Formula	Space group	Case	Functional	Result
Zn₂Hf₂BiSb	Imma	-	r2SCAN	average distance d_avg from Sb to the 9 nearest atoms 3.020 angstrom
InGaO₂	R-3m	-	r2SCAN+D3(BJ)-ATM	D(E) averaged from about 0.4 eV below to about 0.4 eV above EF 0.038 states/eV per atom
ZrAl2	P6/mmm	-1.5% uniaxial strain along [1-100]	PET-MAD-S 1.6 (machine-learned potential)	average volume per atom 17.9 A^3/atom
AuCu₅	P4/mmm	-	PBEsol	e-ph resistivity at 300 K (I ∥ ab) 2.610 micro-ohm cm; e-ph resistivity at 300 K (I ∥ c) 2.475 micro-ohm cm; electron-phonon coupling parameter 0.141; electron mean free path (EMFP) at 300 K 33.30 nm